Crystal; Space group; System; Functional; Result
Sr₁₀Bi₃Sb₃; #189; 121Sb Mössbauer resonance; r²SCAN+rVV10; "δIS (Sb, rel. to InSb) 1.28 mm/s; e²qQ for Sb -2.07 mm/s; principal component of the electric field gradient at the antimony site 4.72 ×10²¹ V/m²; Sb-site field-gradient asymmetry parameter 0.92"
Cs₂ZnNp₂S₆; #12; -; r²SCAN+rVV10 shifted to the HSE06 gap; "refractive index n (λ → ∞) 2.20; electronic contribution to the dielectric constant 4.85; index of refraction n for 589 nm light 2.35; Δn(λ → ∞) 0.221; birefringence value (Δn) at λ = 589 nm 0.324; energy at which direct absorption first reaches 1 per micrometre 2.44 eV"
TaCoAl₂; #123; -; r2SCAN; "stiffness matrix element C11 322 GPa; stiffness matrix element C12 86.9 GPa; stiffness matrix element C13 112 GPa; stiffness matrix element C33 264 GPa; stiffness matrix element C44 140 GPa; stiffness matrix element C66 83.7 GPa"
AgTe₂Se₄; #2; -; r²SCAN+rVV10; "shear modulus 14.3 GPa; Young modulus 38.3 GPa; transverse contraction ratio 0.34; mass density 6.01 g/cm^3; bulk modulus (K) 36.6 GPa; AU 1.2"
CdPdPt₂O₆; #65; -; r2SCAN; "c-axis hole effective mass 1.0 m_0; hole eff. mass (a direction) 1.2 m_0; m*h,b 1.9 m_0"
Fr₂AgBiF₆; #225; -; r2SCAN; valence-band separation Ev1 − Ev2 0.50 eV
YPt₂In; #194; -; r2SCAN; "average Bader volume of Y 14.6 Å³; average Bader volume of Pt 24.0 Å³; average Bader volume of In 18.1 Å³"
IrGe₂; #12; -; r2SCAN; V/N 16.4 Å3/atom